Calculated properties

r2SCAN on r2SCAN+rVV10 geometries run on O-precovered Ru(0001) (0.25 ML, hcp sites, 2×2), F atom (bonded to Ta; one of 4 alike) of intact adsorbed TaF5, areal coverage of 0.99 per square nanometer finished: F Bader charge (ground state) = -0.67 e, F Bader charge (core-hole state, incl. hole charge) = 0.01 e, adsorbate's uptake of Bader electrons in response to core ionisation (overstates the charge transfer) = 0.42, spread of the F 1s initial-state shifts across like atoms (highest minus lowest) = 0.35 eV
r2SCAN on r2SCAN+rVV10 geometries run on adsorbate-free Mo(110), F atom (bonded to W, and to 2 Mo of the surface; one of 2 alike) of intact adsorbed WF6, areal coverage of 0.89 per square nanometer (remark: partly dissociated, with a bond stretched by over 18%; at best metastable, as a reacted form is lower) finished: F Bader charge (ground state) = -0.72 e, F Bader charge (core-hole state, incl. hole charge) = -0.07 e, adsorbate's uptake of Bader electrons in response to core ionisation (overstates the charge transfer) = 0.54
r2SCAN on r2SCAN+rVV10 geometries run on amorphous Al₂O₃ bearing 7.2 fluorine atoms per square nanometer, F atom (in a molecule with no bond to the surface; bonded to Cl; one of 2 alike) of intact adsorbed ClF3, areal coverage of 0.90 per square nanometer (remark: one small patch, and a learned potential made the glass; the surface is metastable, as it has a lower form; partly dissociated, with a bond stretched by over 18%; a bond of the surface opens; less sure, as electrons probably drifted into a level that the hole pulls down) finished: F Bader charge (core-hole state, incl. hole charge) = 0.14 e, adsorbate's uptake of Bader electrons in response to core ionisation (overstates the charge transfer) = 0.31
DFT-r2SCAN run on dititanium nitride (Ti₂N) [P4₂/mnm, tetragonal], Fᵢ, energetically preferred site, F with 6 Ti and 2 N neighbors finished: partial charge on fluorine from Bader analysis = -0.87 e, fluorine atomic volume V from Bader partitioning = 9.0 Å^3
r2SCAN on r2SCAN+rVV10 geometries run on bare C54-TiSi2(001), F atom (bonded to W; F-W 1.95 Å; one of 2 alike) of intact adsorbed WF6, coverage 0.64 per nm² (remark: the thin slab distorts; the surface is metastable, as it has a lower form; at best metastable, as a reacted form is lower) finished: F Bader charge (ground state) = -0.67 e, F Bader charge (core-hole state, incl. hole charge) = -0.01 e, adsorbate's uptake of Bader electrons in response to core ionisation (overstates the charge transfer) = 0.64, spread of the F 1s initial-state shifts across like atoms (highest minus lowest) = 0.06 eV
r2SCAN on r2SCAN+rVV10 geometries run on adsorbate-free Cu(111), F atom (bonded to Ge, and to Cu of the surface; F-Ge 1.97 Å, F-surface Cu 2.01 Å; one of 2 alike) of intact adsorbed GeF4, areal coverage of 1.14 per square nanometer (remark: at best metastable, as a reacted form is lower) finished: F Bader charge (ground state) = -0.73 e, F Bader charge (core-hole state, incl. hole charge) = -0.05 e, adsorbate's uptake of Bader electrons in response to core ionisation (overstates the charge transfer) = 0.50
r2SCAN on r2SCAN+rVV10 geometries run on clean m-HfO₂(-111), F atom (in C4F5; bonded to C; F-C 1.30 Å; one of 2 alike) of reacted hexafluorobutadiene (split into C4F5 (on Hf and O) and F (on Hf)), areal coverage of 0.76 per square nanometer (remark: other products may be lower) finished: F Bader charge (ground state) = -0.63 e, F Bader charge (core-hole state, incl. hole charge) = 0.08 e, adsorbate's uptake of Bader electrons in response to core ionisation (overstates the charge transfer) = 0.15, spread of the F 1s initial-state shifts across like atoms (highest minus lowest) = 0.06 eV
r2SCAN on r2SCAN+rVV10 geometries run on bare CoSi2(111), ending in a Si-Co-Si trilayer, F atom (bonded to Si of the surface) of reacted hexafluorobutadiene (split into C4F5 (on Co and Si) and F (on Si)), coverage 0.91 per nm² (remark: other products may be lower) finished: F Bader charge (ground state) = -0.85 e, F Bader charge (core-hole state, incl. hole charge) = -0.07 e, adsorbate's uptake of Bader electrons in response to core ionisation (overstates the charge transfer) = 0.34
r2SCAN on r2SCAN+rVV10 geometries run on low-cristobalite SiO₂ (101) facet carrying trimethylsilyloxy groups at 2.4/nm² and OH at 2.4/nm², F atom (in CHF2; bonded to C; one of 2 alike) of reacted CF2 (turned into CHF2 (with H from the slab, on C)), areal coverage of 0.61 per square nanometer (remark: one of several forms of this termination; other products may be lower) finished: F Bader charge (ground state) = -0.68 e, F Bader charge (core-hole state, incl. hole charge) = 0.06 e, adsorbate's uptake of Bader electrons in response to core ionisation (overstates the charge transfer) = 0.33, spread of the F 1s initial-state shifts across like atoms (highest minus lowest) = 0.19 eV
r2SCAN on r2SCAN+rVV10 geometries run on clean amorphous InGaZnO₄, F atom (in a molecule with no bond to the surface; bonded to Cl; 0.4 Å above the adsorbate-free surface's top heavy atom) of intact adsorbed ClF3, areal coverage of 0.86 per square nanometer (remark: one small patch, and a learned potential made the glass; partly dissociated, with a bond stretched by over 18%; at best metastable, as a reacted form is lower) finished: F Bader charge (ground state) = -0.43 e
r2SCAN on r2SCAN+rVV10 geometries run on F-terminated Si(100)-(2×1) (one F per dimer atom), surface F atom (bonded to Si, and to Zr of the adsorbate; level with the adsorbate-free surface's top heavy atom; one of 2 alike) beside reacted ZrCl4 (split into Cl3FZr (with F from the slab, on F) and Cl (on Si)), areal coverage of 0.85 per square nanometer (remark: other products may be lower) finished: F Bader charge (ground state) = -0.87 e, F Bader charge (core-hole state, incl. hole charge) = -0.09 e
DFT-r2SCAN run on nickel monosilicide (NiSi) [Pnma, orthorhombic], Fᵢ, alternative low-energy configuration, F coordinated to 1 Si and 3 Ni, 1.02 Å from the closest Si site of the defect-free lattice finished: partial charge on fluorine from Bader analysis = -0.91 e, fluorine atomic volume V from Bader partitioning = 8.9 Å^3